Calculated properties

compound & case & functional & result \\
\hline
transition state of the gas-phase oxidative addition Rh(hfac)(CO)2 + CH4 → RhH(hfac)(CH3)(CO)2 & singlet path; hfac: hexafluoroacetylacetonate & ωB97X-D3(BJ) & C-H distance (breaking bond) 1.53 Å; C-H Mayer bond order (breaking bond) 0.35; Rh-C distance (forming bond) 2.14 Å; Rh-C Mayer bond order (forming bond) 0.68; Rh-H distance (forming bond) 1.57 Å; Rh-H Mayer bond order (forming bond) 0.69 \\
the gas-phase abstraction Al(CH3CH(CH3)O)(CH3)2 + F → Al(CH3CH(CH3)O)(CH2)(CH3) + HF & - & ωB97X-D3(BJ) & C-H distance (reacting bond in the first reactant) 1.10 Å; C-H Mayer bond order (reacting bond in the first reactant) 0.93; Hirshfeld charge on the Al in the first reactant 0.61 e; Hirshfeld charge on the C at the reaction site in the first reactant -0.31 e \\
product complex of the gas-phase abstraction V(N(CH3)2)4 + OH → V(CH3NCH2)(N(CH3)2)3 + H2O & triplet & ωB97X-D3(BJ) & C-H distance (bond that the reaction breaks) 3.11 Å; C-H Mayer bond order (bond that the reaction breaks) 0.00; O-H distance (bond that the reaction forms) 0.98 Å; O-H Mayer bond order (bond that the reaction forms) 0.96 \\
activated complex through which CH4 oxidatively adds to Mo(CH2CHCHCH2)2 in the gas phase to yield MoH(CH2CHCHCH2)2(CH3) & singlet path, step 2 of 2 & ωB97X-D3(BJ) & C-H distance (bond that the reaction breaks) 1.40 Å; C-H Mayer bond order (bond that the reaction breaks) 0.38; Mo-C distance (bond that the reaction forms) 2.32 Å; Mo-C Mayer bond order (bond that the reaction forms) 0.66; Mo-H distance (bond that the reaction forms) 1.69 Å; Mo-H Mayer bond order (bond that the reaction forms) 0.56 \\
reactant complex of the gas-phase abstraction Sc(MeCp)3 + OH → Sc(cyclo[C(CH2)CHCHCHCH])(MeCp)2 + H2O & doublet & ωB97X-D3(BJ) & C-H distance (bond that the reaction breaks) 1.10 Å; C-H Mayer bond order (bond that the reaction breaks) 0.93; O-H distance (bond that the reaction forms) 2.40 Å; O-H Mayer bond order (bond that the reaction forms) 0.00 \\
gas-phase abstraction Nb((CH3)3CN)(N(CH3)2)3 + CH3 → Nb((CH3)3CN)(CH3NCH2)(N(CH3)2)2 + CH4 & - & ωB97X-D3(BJ) & C-H distance (reacting bond in the first reactant) 1.11 Å; C-H Mayer bond order (reacting bond in the first reactant) 0.95; Hirshfeld charge on the Nb in the first reactant 0.78 e; Hirshfeld charge on the C at the reaction site in the first reactant -0.07 e \\
transition state of the gas-phase abstraction Sc(acac)3 + CH3 → Sc(CH3C(O)CHC(CH2)O)(acac)2 + CH4 & doublet path; acac: acetylacetonate & ωB97X-D3(BJ) & C-H distance (breaking bond) 1.29 Å; C-H Mayer bond order (breaking bond) 0.56; C-H distance (forming bond) 1.40 Å; C-H Mayer bond order (forming bond) 0.49 \\
gas-phase abstraction Mo((CH3)3CN)2(N(CH3)2)2 + OH → Mo(CH3C(CH2)(CH3)N)((CH3)3CN)(N(CH3)2)2 + H2O & - & ωB97X-D3(BJ) & C-H distance (reacting bond in the first reactant) 1.10 Å; C-H Mayer bond order (reacting bond in the first reactant) 0.97; Hirshfeld charge on the Mo in the first reactant 0.76 e; Hirshfeld charge on the C at the reaction site in the first reactant -0.12 e \\